MgCd5Se2Te4 in P3m1 by DFT (r2SCAN) -> B_0 43 GPa
monoclinic indium orthoniobate (InNbO4) in P2/c, +1.5% uniaxial deformation along [010] by HSE03 -> theoretical E_g 4.52 eV
orthorhombic B3P2As in Pmm2, pressurized to 8 GPa by GFN1-xTB (tight binding) -> average volume per atom 11.8 A^3/atom
hexagonal Ga2Mg2O5 in P63/mmc by hybrid DFT (HSE06) -> theoretical direct band gap 4.181 eV, direction-averaged hole mass m_h (harmonic mean) 2.478 m_e, median photon energy hν for optical transitions 11.41 eV
triclinic C3H7NO2 in P-1, pressurized to 1 GPa by rVV10 (remark: doubtful: it relaxed to a cell whose proportions differ from the given one's by over 8%) -> direction-averaged hole mass m_h (harmonic mean) 6.043 m_e
monoclinic C6H6BFO2 in P21/c, +2% equibiaxial strain in (010), other strain components zero by HSE06+D3 -> theoretical E_g 4.95 eV
tetragonal Rb2SiH5F in I4mm by DFT (PBEsol) (remark: without LO-TO splitting) -> maximum zone-center phonon frequency (no LO-TO splitting) 1776 1/cm
orthorhombic In2CuAg3 in Amm2 by SevenNet-l3i5 (machine-learned potential) -> B_0 81 GPa
orthorhombic ordered Cd0.6Zn0.4S0.4Te0.6 in Imm2 by Stillinger-Weber (force field) -> average volume per atom 27.6 A^3/atom
ordered BiOCl0.5Br0.5, two-dimensional crystal by DFT (r2SCAN) -> theoretical direct band gap 3.539 eV
Ru2CoNi2Al3 in R3m, +1% uniaxial strain along [1-100] by HSEsol (remark: doubtful: the cells may be in different spin or electronic states, so their differences needn't come from the stated change) -> net magnetization 0.40 μ_B/atom
monoclinic Mn5B2 in C2/c, +2% uniaxial deformation along [010] by DFT (PBEsol) -> first-shell Mn bond distance (max.) 2.128 angstrom, strain averaged over the two transverse directions -0.630 %
tetragonal Cu2AgAsSe4 in I-42m, in the AgCu2SbSe4 lattice by SevenNet-l3i5 (machine-learned potential) -> B_0 42 GPa
hexagonal niobium(IV) selenide (NbSe2) in P63/mmc, -1% isotropic strain within the (0001) plane by GFN1-xTB (tight binding) -> density of states within about 0.4 eV of the Fermi energy 0.985 states/eV per atom, strain-induced change in total energy 1.017 meV/atom, direction-averaged in-plane stress σ_ip (positive for tension) -1.096 GPa
orthorhombic osmium diboride by RPA@PBEsol (remark: doubtful: it includes the strain energy of another functional's geometry) -> ΔH_f -0.19 eV/atom
tetragonal Pd8Hf in I4/mmm by GFN1-xTB (tight binding) -> B_0 130 GPa
Pb3SSeTe in P3m1 by DFT (r2SCAN) (remark: doubtful) -> average electron effective mass 0.16 m_e
tetragonal tantalum monoarsenide (TaAs) in I41md, -1% uniaxial deformation along [100] by hybrid DFT (HSE06) -> theoretical E_g 0.00 eV
orthorhombic TiGeO4 in Cmmm by DFT-LDA -> average volume per atom 9.7 A^3/atom
triclinic GaMnCuS3 in P1, parallel spin configuration by DFT (PBEsol) -> maximum site-projected spin moment 4.131 μ_B
hexagonal CuTaSi in P63/mmc, in the HfCuSi lattice by DFT (r2SCAN) -> mean nearest-neighbour distance 2.477 angstrom, average distance from the Ta site to its 12 nearest neighbors 2.839 angstrom
rhombohedral MnAgSe2 in R3m by SevenNet-l3i5 (machine-learned potential) -> stiffness matrix element C44 9.88 GPa, Poisson's ratio from the Hill-averaged bulk and shear moduli 0.411, polycrystalline longitudinal sound velocity 3.607 km s⁻¹, transverse sound velocity v_t of the polycrystalline aggregate 1.401 km s⁻¹, elastic Debye temperature θ_D 167.3 K
orthorhombic CuRb2BrCl2I in Amm2 by DFT (r2SCAN) (remark: not the ground state) -> ΔH_f -1.46 eV/atom
orthorhombic PbIr in Cmcm by DFT-LDA -> density of states within about 0.4 eV of the Fermi energy 0.567 states/eV per atom
tetragonal CuPtCo2 in P4mm by WC -> density of states within about 0.2 eV of the Fermi energy 0.871 states/eV per atom, mean carrier speed at the Fermi energy 3.500 10⁵ m/s, spin polarization near the Fermi level -54.81 %, maximum site-projected spin moment 1.711 μ_B
Sr2Ca2SbBiO in I4mm by DFT (r2SCAN) -> direction-averaged hole mass m_h (harmonic mean) 0.272 m_e
LaRu4Sb12 in Im-3, -0.75% uniaxial strain along [001] by PET-OMAD-S (machine-learned potential) -> average volume per atom 23.3 A^3/atom
trigonal Zn4Cd2S5Te in P3, in the Mg2Zn4S5Te lattice by DFT (r2SCAN) -> average electron effective mass 0.18 m_e
tetragonal MnCu4Te4 in I-42m by DFT (PBEsol) -> average volume per atom 22.4 A^3/atom
paramelaconite (Cu4O3), -2.4% equibiaxial strain in (110), other strain components zero by DFT (r2SCAN) (remark: doubtful: the average over energy may be far from the value at the Fermi level itself, and can even change the other way) -> density of states within about 0.4 eV of the Fermi energy 0.147 states/eV per atom, spin polarization near the Fermi level -6.27 %
cubic MgCu3 in Pm-3m by optB86b-vdW -> average volume per atom 13.1 A^3/atom
tetragonal GaZn2AuSr in I4mm by PET-OMat-S (machine-learned potential) -> average volume per atom 21.5 A^3/atom